Calculated properties

Formula  Space group  Functional  Result
Ti5VC6  C2/m  DFT (r2SCAN)  Ti a-axis RMS displacement at 298 K 0.050 angstrom; square root of the b-axis mean-square displacement of Ti at 298 K 0.050 angstrom; r.m.s. amplitude of thermal vibration of Ti along the c-axis at T = 298 K 0.049 angstrom; V a-axis RMS displacement at 298 K 0.059 angstrom; square root of the b-axis mean-square displacement of V at 298 K 0.059 angstrom; r.m.s. amplitude of thermal vibration of V along the c-axis at T = 298 K 0.059 angstrom
potarite (PdHg)  P4/mmm  DFT (r2SCAN)  r.m.s. amplitude of thermal vibration of Pd along the c-axis at T = 298 K 0.101 angstrom; root mean square atomic displacement (Pd, ⊥ c, 298 K) 0.102 angstrom; r.m.s. amplitude of thermal vibration of Hg along the c-axis at T = 298 K 0.096 angstrom; root mean square atomic displacement (Hg, ⊥ c, 298 K) 0.090 angstrom
Ba2CdS3  Pnma  r2SCAN+rVV10  S a-axis RMS displacement at 298 K 0.103 angstrom; square root of the b-axis mean-square displacement of S at 298 K 0.102 angstrom; r.m.s. amplitude of thermal vibration of S along the c-axis at T = 298 K 0.107 angstrom
MgTi2O2(PO4)2  P21/c  DFT (r2SCAN)  P a-axis RMS displacement at 298 K 0.061 angstrom; square root of the b-axis mean-square displacement of P at 298 K 0.060 angstrom; r.m.s. amplitude of thermal vibration of P along the c-axis at T = 298 K 0.067 angstrom; O a-axis RMS displacement at 298 K 0.090 angstrom; square root of the b-axis mean-square displacement of O at 298 K 0.083 angstrom; r.m.s. amplitude of thermal vibration of O along the c-axis at T = 298 K 0.090 angstrom
Ba3PdAl10O20  C2/m  DFT (r2SCAN)  Al a-axis RMS displacement at 298 K 0.067 angstrom; square root of the b-axis mean-square displacement of Al at 298 K 0.064 angstrom; r.m.s. amplitude of thermal vibration of Al along the c-axis at T = 298 K 0.062 angstrom; O a-axis RMS displacement at 298 K 0.085 angstrom; square root of the b-axis mean-square displacement of O at 298 K 0.079 angstrom; r.m.s. amplitude of thermal vibration of O along the c-axis at T = 298 K 0.082 angstrom
yttrium scandate  R$\bar{3}$  DFT (r2SCAN)  r.m.s. amplitude of thermal vibration of Y along the c-axis at T = 298 K 0.070 angstrom; root mean square atomic displacement (Y, ⊥ c, 298 K) 0.067 angstrom; r.m.s. amplitude of thermal vibration of Sc along the c-axis at T = 298 K 0.068 angstrom; root mean square atomic displacement (Sc, ⊥ c, 298 K) 0.063 angstrom; r.m.s. amplitude of thermal vibration of O along the c-axis at T = 298 K 0.081 angstrom; root mean square atomic displacement (O, ⊥ c, 298 K) 0.076 angstrom
CsPrHgSe3  Cmcm  r2SCAN+rVV10  Hg a-axis RMS displacement at 298 K 0.146 angstrom; square root of the b-axis mean-square displacement of Hg at 298 K 0.167 angstrom; r.m.s. amplitude of thermal vibration of Hg along the c-axis at T = 298 K 0.113 angstrom; Se a-axis RMS displacement at 298 K 0.111 angstrom; square root of the b-axis mean-square displacement of Se at 298 K 0.123 angstrom; r.m.s. amplitude of thermal vibration of Se along the c-axis at T = 298 K 0.113 angstrom
ordered CuGaTe$_{0.5}$S$_{1.5}$  C2  DFT (r2SCAN)  Cu a-axis RMS displacement at 298 K 0.117 angstrom; square root of the b-axis mean-square displacement of Cu at 298 K 0.124 angstrom; r.m.s. amplitude of thermal vibration of Cu along the c-axis at T = 298 K 0.120 angstrom; Ga a-axis RMS displacement at 298 K 0.093 angstrom; square root of the b-axis mean-square displacement of Ga at 298 K 0.094 angstrom; r.m.s. amplitude of thermal vibration of Ga along the c-axis at T = 298 K 0.096 angstrom
BaCu2CoSe4  Ama2  DFT (r2SCAN)  Ba a-axis RMS displacement at 298 K 0.119 angstrom; square root of the b-axis mean-square displacement of Ba at 298 K 0.111 angstrom; r.m.s. amplitude of thermal vibration of Ba along the c-axis at T = 298 K 0.138 angstrom; Cu a-axis RMS displacement at 298 K 0.114 angstrom; square root of the b-axis mean-square displacement of Cu at 298 K 0.129 angstrom; r.m.s. amplitude of thermal vibration of Cu along the c-axis at T = 298 K 0.126 angstrom
FeS$_6$Ta$_3$  P6$_3$22  DFT (r2SCAN)  r.m.s. amplitude of thermal vibration of Fe along the c-axis at T = 298 K 0.076 angstrom; root mean square atomic displacement (Fe, ⊥ c, 298 K) 0.090 angstrom; r.m.s. amplitude of thermal vibration of Ta along the c-axis at T = 298 K 0.066 angstrom; root mean square atomic displacement (Ta, ⊥ c, 298 K) 0.059 angstrom; r.m.s. amplitude of thermal vibration of S along the c-axis at T = 298 K 0.072 angstrom; root mean square atomic displacement (S, ⊥ c, 298 K) 0.069 angstrom
BaFMnSb  P4/nmm  r2SCAN+rVV10  r.m.s. amplitude of thermal vibration of F along the c-axis at T = 298 K 0.119 angstrom; root mean square atomic displacement (F, ⊥ c, 298 K) 0.109 angstrom
GeO$_3$Tl$_2$  Cmc2$_1$  r2SCAN+rVV10  O a-axis RMS displacement at 298 K 0.141 angstrom; square root of the b-axis mean-square displacement of O at 298 K 0.141 angstrom; r.m.s. amplitude of thermal vibration of O along the c-axis at T = 298 K 0.119 angstrom